Simulation summary

formula & space group & case & lab value & method & remark & result \\
\hline
As₄Cl₃P₃ & Pc & - & - & PBE+D3(BJ) & - & hole conductivity effective mass (directional harmonic mean) 1.632 m_e \\
germanium(II) selenide (GeSe) & - & free-standing 2D crystal, ε_biax = +1.6% in plane & - & GGA-PBE & - & hole conductivity effective mass (directional harmonic mean) 0.167 m_e \\
α-trilithium nitride & - & - & - & GGA-PBEsol & - & hole conductivity effective mass (directional harmonic mean) 1.348 m_e \\
AlAs₂Ga₂P & Imm2 & (001) plane strained biaxially by -1% & - & GGA-PBE & - & hole conductivity effective mass (directional harmonic mean) 0.168 m_e; strain-induced change in total energy 1.765 meV atom⁻¹; mean biaxial stress (tension positive) -1.186 GPa \\
Cd₃I₈Zn & - & free-standing 2D crystal & - & r²SCAN & - & hole conductivity effective mass (directional harmonic mean) 0.530 m_e \\
O₃RuTi & R3̄ & - & - & revTPSS & doubtful: the gap is so narrow that the bands may be inverted & hole conductivity effective mass (directional harmonic mean) 2.709 m_e \\
6H-carborundum & P6₃mc & +2.4% (112̄0) biaxial strain, out-of-plane dimension fixed & unstrained SiC (6H, P63mc): hole mass 1 m_e & r2SCAN+D4 & - & hole conductivity effective mass (directional harmonic mean) 0.610 m_e \\
O₆Si₂Sn & C2 & - & - & GGA-PBE & doubtful & hole conductivity effective mass (directional harmonic mean) 3.159 m_e \\